According to r2SCAN on HSE06 geometries, Rh at the Hf position in monoclinic HfO₂ (space group P2₁/c, no. 14) (charge +1, spin 1, about C1 symmetry, nucleus: O with 1 Rh at 1.84 Å and 2 Hf at 2.31 to 2.33 Å, 1.84 Å from the atom with the most spin) has a net spin on the atom (in its Voronoi cell) of 0.420 electrons.
At the PBEsol on HSE06 geometries level, P on C's site next to Ti on Si's site in 4H-SiC (space group P63mc) (4H polytype, charge 0, spin 1/2, on the quasi-cubic site of C and the quasi-cubic site of Si, about Cs symmetry, nucleus: Si with 3 C at 1.86 to 1.87 Å and 1 P at 2.15 Å, 3.76 Å from the atom with the most spin, mean of 2 alike) (remark: not fully relaxed) shows a net spin on the atom (in its Voronoi cell) of 0.015 electrons.